Computed values

With SevenNet-0 (machine-learned potential), we obtain for monoclinic Sc4FeCoSi2Ge2 (Cm) a G_Hill of 36.12 GPa, an aggregate Young's modulus Y (VRH) of 97.33 GPa, a highest zone-center phonon frequency of the computed cell of 385.0 cm⁻¹, a formation energy referenced to the C2/m phases of Sc2FeSiGe and Sc2CoSiGe of -1.573 meV per atom, a Voigt-Reuss-Hill Poisson ratio ν_VRH of 0.347 and an isotropic aggregate VP of 5.586 km s⁻¹.
With SevenNet-l3i5+D3(BJ) (machine-learned potential), we obtain for triclinic SiGe3S4Se4 (P1) a G_Hill of 9.09 GPa, an aggregate Young's modulus Y (VRH) of 22.97 GPa, a highest zone-center phonon frequency of the computed cell of 501.6 cm⁻¹, a formation energy referenced to the P21/c phases of SiSSe and GeSSe of 1.742 meV per atom and a Voigt-Reuss-Hill Poisson ratio ν_VRH of 0.263.
With PET-OMat-S (machine-learned potential), we obtain for Cs4CuNi3As4 (P1) a G_Hill of 11.26 GPa, an aggregate Young's modulus Y (VRH) of 28.74 GPa, a highest zone-center phonon frequency of the computed cell of 323.2 cm⁻¹, a formation energy referenced to the C2/m phases of CsCuAs and CsNiAs of 6.201 meV per atom, a Voigt-Reuss-Hill Poisson ratio ν_VRH of 0.276 and an isotropic aggregate VP of 2.767 km s⁻¹.
With rev-vdW-DF2, we obtain for monoclinic Sb4TeSe5 (Cm) a G_Hill of 22.72 GPa, an aggregate Young's modulus Y (VRH) of 56.43 GPa, a highest zone-center phonon frequency of the computed cell of 195.3 cm⁻¹, a formation energy referenced to the R-3m phases of Sb2Te3 and Sb2Se3 of -2.547 meV per atom and a Voigt-Reuss-Hill Poisson ratio ν_VRH of 0.242.
Calculations on monoclinic Cd3Zn3Te3SSe2 (Cm) with PBEsol yield a G_Hill of 19.43 GPa, an aggregate Young's modulus Y (VRH) of 51.68 GPa, a formation energy referenced to the Cm phases of Cd3Zn3S4Se2 and Cd3Zn3Te4Se2 of 18.57 meV per atom, a Voigt-Reuss-Hill Poisson ratio ν_VRH of 0.330, an isotropic aggregate VP of 3.687 km s⁻¹ and a vt (polycrystal) of 1.858 km s⁻¹.
Calculations on monoclinic Ag4Zn2Ga5 (C2/m) with PET-OMAD-S (machine-learned potential) yield a G_Hill of 19.02 GPa, an aggregate Young's modulus Y (VRH) of 52.95 GPa, a Voigt-Reuss-Hill Poisson ratio ν_VRH of 0.392, an isotropic aggregate VP of 3.560 km s⁻¹, a vt (polycrystal) of 1.499 km s⁻¹ and a θD from the mean sound velocity of 199.2 K.
Calculations on tetragonal Na2ZnSnS4 (I-42m) with r²SCAN yield a G_Hill of 8.88 GPa, an aggregate Young's modulus Y (VRH) of 24.88 GPa, a C11 of 48.78 GPa, a C12 of 43.72 GPa, a C13 of 30.26 GPa and a C33 of 70.57 GPa.
With PET-OMat-S (machine-learned potential), we obtain for tetragonal MoCo2Ni (I-4m2) a G_Hill of 105.8 GPa, an aggregate Young's modulus Y (VRH) of 273.1 GPa, a C11 of 302.7 GPa, a C12 of 175.9 GPa, a C13 of 171.4 GPa and a C33 of 317.7 GPa.
With MACE-MPA-0+D3(BJ) (machine-learned potential), we obtain for SrCa5Ga4P8 (C2) a G_Hill of 32.47 GPa, an aggregate Young's modulus Y (VRH) of 82.63 GPa, a highest zone-center phonon frequency of the computed cell of 364.4 cm⁻¹, a formation energy referenced to the C2/c phases of Sr3Ga2P4 and Ca3Ga2P4 of 16.22 meV per atom, a Voigt-Reuss-Hill Poisson ratio ν_VRH of 0.272 and an isotropic aggregate VP of 5.524 km s⁻¹.
With HSE06, we obtain for orthorhombic Ga3AlP2As2 (Fmm2) a G_Hill of 51.00 GPa, an aggregate Young's modulus Y (VRH) of 126.8 GPa, a Voigt-Reuss-Hill Poisson ratio ν_VRH of 0.243, a hardness (Vickers, empirical estimate) of 7.700 GPa, an isotropic aggregate VP of 5.900 km s⁻¹ and a vt (polycrystal) of 3.437 km s⁻¹.
With PET-MAD-S 1.6 (machine-learned potential), we obtain for Y2RhSi2 (P4/mbm) a G_Hill of 71.72 GPa, an aggregate Young's modulus Y (VRH) of 177.7 GPa, a C11 of 193.5 GPa, a C12 of 80.81 GPa, a C13 of 68.30 GPa and a C33 of 199.0 GPa.
With PET-OMat-S+D3(BJ) (machine-learned potential), we obtain for orthorhombic BaSrZrS2Te2 (Cmcm) a G_Hill of 22.89 GPa, an aggregate Young's modulus Y (VRH) of 59.38 GPa, a highest zone-center phonon frequency of the computed cell of 435.9 cm⁻¹, a Voigt-Reuss-Hill Poisson ratio ν_VRH of 0.297, an isotropic aggregate VP of 3.966 km s⁻¹ and a vt (polycrystal) of 2.131 km s⁻¹.
Calculations on orthorhombic Ba2MgBi2 (Cmc21) with PET-MAD-S 1.6 (machine-learned potential) yield a G_Hill of 14.21 GPa, an aggregate Young's modulus Y (VRH) of 35.54 GPa, a Voigt-Reuss-Hill Poisson ratio ν_VRH of 0.251, an isotropic aggregate VP of 2.703 km s⁻¹, a vt (polycrystal) of 1.559 km s⁻¹ and a θD from the mean sound velocity of 149.8 K.
Calculations on monoclinic Ga5PNAs2Sb (Cm) with PET-OMAD-S (machine-learned potential) yield a G_Hill of 40.11 GPa, an aggregate Young's modulus Y (VRH) of 101.9 GPa, a highest zone-center phonon frequency of the computed cell of 554.6 cm⁻¹, a formation energy referenced to the Cm phases of Ga5N2As2Sb and Ga5P2As2Sb of 2.575 meV per atom, a Voigt-Reuss-Hill Poisson ratio ν_VRH of 0.270 and an isotropic aggregate VP of 4.840 km s⁻¹.
Calculations on monoclinic SrAgVTe3 (P21/m) with MACE-MPA-0 (machine-learned potential) yield a G_Hill of 17.27 GPa, an aggregate Young's modulus Y (VRH) of 44.80 GPa, a Voigt-Reuss-Hill Poisson ratio ν_VRH of 0.297, an isotropic aggregate VP of 3.119 km s⁻¹, a vt (polycrystal) of 1.676 km s⁻¹ and a θD from the mean sound velocity of 182.8 K.
Calculations on tetragonal Co2PtSi2 (P4/mbm) with MACE-MPA-0 (machine-learned potential) yield a G_Hill of 67.92 GPa, an aggregate Young's modulus Y (VRH) of 185.7 GPa, a C11 of 326.2 GPa, a C12 of 216.0 GPa, a C13 of 167.3 GPa and a C33 of 349.6 GPa.